Relaxed structures from a DFT study of the reaction SiH2Cl2* → SiH2Cl* + Cl* on Si-terminated NiSi2(111) precovered with 8.7 Cl per nm²

They can include metastable forms and reference structures, such as a clean host or a free molecule. Learned potentials proposed many of the starting structures, and made any amorphous part.

A slab (Cl10Ni36Si72), relaxed in rev-vdW-DF2 with the first 54 atoms held:
118
Lattice="11.5344 0 0 -5.7672 9.9891 0 0 0 32.5" pbc="T T F"
Si 0 2.22 6
Si 3.845 2.22 6
Si 7.69 2.22 6
Si -1.922 5.55 6
Si 1.922 5.55 6
Si 5.767 5.55 6
Si -3.845 8.879 6
Si 0 8.879 6
Si 3.845 8.879 6
Ni 1.922 1.11 6.785
Ni 5.767 1.11 6.785
Ni 9.612 1.11 6.785
Ni 0 4.44 6.785
Ni 3.845 4.44 6.785
Ni 7.69 4.44 6.785
Ni -1.922 7.769 6.785
Ni 1.922 7.769 6.785
Ni 5.767 7.769 6.785
Si 0 0 7.57
Si 3.845 0 7.57
Si 7.69 0 7.57
Si -1.922 3.33 7.57
Si 1.922 3.33 7.57
Si 5.767 3.33 7.57
Si -3.845 6.659 7.57
Si 0 6.659 7.57
Si 3.845 6.659 7.57
Si 1.922 1.11 9.139
Si 5.767 1.11 9.139
Si 9.612 1.11 9.139
Si 0 4.44 9.139
Si 3.845 4.44 9.139
Si 7.69 4.44 9.139
Si -1.922 7.769 9.139
Si 1.922 7.769 9.139
Si 5.767 7.769 9.139
Ni 0 0 9.924
Ni 3.845 0 9.924
Ni 7.69 0 9.924
Ni -1.922 3.33 9.924
Ni 1.922 3.33 9.924
Ni 5.767 3.33 9.924
Ni -3.845 6.659 9.924
Ni 0 6.659 9.924
Ni 3.845 6.659 9.924
Si 0 2.22 10.709
Si 3.845 2.22 10.709
Si 7.69 2.22 10.709
Si -1.922 5.55 10.709
Si 1.922 5.55 10.709
Si 5.767 5.55 10.709
Si -3.845 8.879 10.709
Si 0 8.879 10.709
Si 3.845 8.879 10.709
Si 1.952 3.319 12.297
Si 5.801 3.334 12.31
Si 9.622 3.304 12.29
Si -3.832 6.65 12.296
Si 0.023 6.649 12.283
Si 3.878 6.668 12.288
Si -5.752 9.97 12.275
Si -1.894 9.973 12.284
Si 1.946 9.972 12.279
Ni 0.002 2.196 13.032
Ni 3.892 2.201 13.028
Ni -1.906 5.535 13.043
Ni 1.956 5.564 13.028
Ni -3.833 8.861 13.035
Ni 0.026 8.856 13.003
Ni 7.719 2.179 13.061
Ni 5.788 5.577 13.1
Ni 3.866 8.884 13.055
Si 1.963 1.086 13.819
Si 0.033 4.441 13.796
Si 3.863 4.426 13.837
Si 7.71 4.403 13.802
Si -1.911 7.771 13.842
Si 5.802 1.073 13.905
Si 1.964 7.779 13.915
Si 9.641 1.081 13.985
Si 5.768 7.804 13.963
Si 0.108 2.245 15.375
Si 1.97 5.567 15.441
Si 0.023 8.818 15.371
Si 7.769 2.122 15.53
Si 3.949 2.164 15.465
Si -1.868 5.528 15.48
Si -3.813 8.866 15.477
Si 3.883 8.915 15.501
Si 5.802 5.527 15.58
Ni 0.077 4.432 16.048
Ni 7.72 4.378 16.029
Ni 2.024 1.105 16.073
Ni 3.88 4.387 16.086
Ni -1.865 7.739 16.098
Ni 5.845 0.987 16.196
Ni 5.797 7.705 16.243
Ni 1.928 7.785 16.199
Ni 9.849 1.185 16.318
Si 1.984 3.339 16.889
Si -1.848 3.436 16.931
Si -3.734 6.572 16.943
Si 5.808 3.247 16.96
Si 0.043 6.615 17.018
Si 3.792 6.569 16.997
Si -1.902 9.942 17.024
Si 0.348 0.765 17.514
Si 1.349 9.582 17.606
Cl 8.897 0.612 18.317
Cl 5.85 8.802 18.331
Cl 5.792 3.284 19.035
Cl 9.408 3.668 18.966
Cl 0.074 6.157 19.045
Cl -3.723 6.473 19.015
Cl 3.44 0.02 19.064
Cl 3.787 6.386 19.072
Cl 0.474 1.792 19.333
Cl 0.736 9.247 19.567
